DFT results

We ran DFT-r2SCAN on LaNi6Zn6 (space group Immm) and found that its single-crystal elastic constant C11 is 219 GPa, its single-crystal elastic constant C12 is 88.8 GPa, its single-crystal elastic constant C13 is 91.6 GPa, its single-crystal elastic constant C22 is 251 GPa, its single-crystal elastic constant C23 is 60.6 GPa and its single-crystal elastic constant C33 is 239 GPa. When Y2SnAs (space group Cmcm) is calculated with r²SCAN+rVV10, the single-crystal elastic constant C44 is 29.8 GPa, the single-crystal elastic constant C55 is 80.7 GPa and the single-crystal elastic constant C66 is 40.7 GPa. We ran DFT-r2SCAN on Bi6Ti3MoO18 (space group P1) and found that its single-crystal elastic constant C45 is 0.6 GPa, its single-crystal elastic constant C46 is 1.3 GPa and its single-crystal elastic constant C56 is 4.4 GPa. We ran r²SCAN+rVV10 on C26H38CuN4O8 (space group P1) and found that its single-crystal elastic constant C45 is 1.9 GPa, its single-crystal elastic constant C46 is -0.8 GPa and its single-crystal elastic constant C56 is -0.3 GPa. When Mg4Cu2Ga5 (space group P2/m) is calculated with DFT-r2SCAN, the single-crystal elastic constant C11 is 125 GPa, the single-crystal elastic constant C12 is 55.5 GPa, the single-crystal elastic constant C13 is 46.9 GPa, the single-crystal elastic constant C22 is 72.4 GPa, the single-crystal elastic constant C23 is 44.9 GPa and the single-crystal elastic constant C33 is 123 GPa. When Ca3Cu4Si4 (space group Immm) is calculated with DFT-r2SCAN, the single-crystal elastic constant C11 is 168 GPa, the single-crystal elastic constant C12 is 35.8 GPa, the single-crystal elastic constant C13 is 65.2 GPa, the single-crystal elastic constant C22 is 120 GPa, the single-crystal elastic constant C23 is 55.3 GPa and the single-crystal elastic constant C33 is 156 GPa. When TbCoGe (space group Pnma) is calculated with DFT-r2SCAN, the single-crystal elastic constant C11 is 162 GPa, the single-crystal elastic constant C12 is 30.4 GPa, the single-crystal elastic constant C13 is 40.1 GPa, the single-crystal elastic constant C22 is 170 GPa, the single-crystal elastic constant C23 is 56.9 GPa and the single-crystal elastic constant C33 is 99.2 GPa. When La2CoNi3P4 (space group P-4m2) is calculated with DFT-r2SCAN, the single-crystal elastic constant C11 is 229 GPa, the single-crystal elastic constant C12 is 83.4 GPa, the single-crystal elastic constant C13 is 92.8 GPa, the single-crystal elastic constant C33 is 217 GPa, the single-crystal elastic constant C44 is 107 GPa and the single-crystal elastic constant C66 is 71.7 GPa. We ran DFT-r2SCAN on Ba3Hg10In (space group Immm) and found that its single-crystal elastic constant C44 is 12.8 GPa, its single-crystal elastic constant C55 is 4.1 GPa and its single-crystal elastic constant C66 is 12.8 GPa. When Sr3Zn (space group P4/mmm) is calculated with DFT-r2SCAN, the single-crystal elastic constant C11 is 39.4 GPa, the single-crystal elastic constant C12 is 2.9 GPa, the single-crystal elastic constant C13 is 9.8 GPa, the single-crystal elastic constant C33 is 31.6 GPa, the single-crystal elastic constant C44 is 10.8 GPa and the single-crystal elastic constant C66 is 8.7 GPa. We ran DFT-r2SCAN on Mn3Pt4Ga (space group I4/mmm) and found that its single-crystal elastic constant C11 is 263 GPa, its single-crystal elastic constant C12 is 141 GPa, its single-crystal elastic constant C13 is 148 GPa, its single-crystal elastic constant C33 is 265 GPa, its single-crystal elastic constant C44 is 95.0 GPa and its single-crystal elastic constant C66 is 112 GPa. We ran DFT-r2SCAN on TaCr2B4 (space group Immm) and found that its single-crystal elastic constant C11 is 586 GPa, its single-crystal elastic constant C12 is 140 GPa, its single-crystal elastic constant C13 is 90.1 GPa, its single-crystal elastic constant C22 is 415 GPa, its single-crystal elastic constant C23 is 121 GPa and its single-crystal elastic constant C33 is 493 GPa.